First-principles data

formula	space group	method	ρ [g/cm^3]	average nearest-neighbour interatomic distance [Å]	a-axis lattice constant [Å]	cell parameter along the b axis [Å]	unit-cell parameter c [Å]
Al2CoIr2VTi2	No. 23	r²SCAN	9.566	2.590	6.018	6.103	12.17